r²SCAN+rVV10 gives the band of the Si-O stretch of OH bonded to Si (the higher in wavenumber of 2 such; one mode per cell) at the reacting site after the step Mg-O-H* + Hf(NMe2)4 → Mg-O-Hf(NMe2)3* + HNMe2 (earlier: MgCp2 binds at O-H and loses Cp as CpH, then H2O replaces the grafted group's Cp with OH, releasing CpH) on (101) surface of α-cristobalite SiO2 with 4.9 Q³ silanols/nm² (1.6 nm² per periodic cell) (remark: such values missed their lab check in r2SCAN+rVV10; the product may have lower forms) a wave number (harmonic) of 997 cm-1 and a harmonic band position after H → D exchange of 991 cm-1.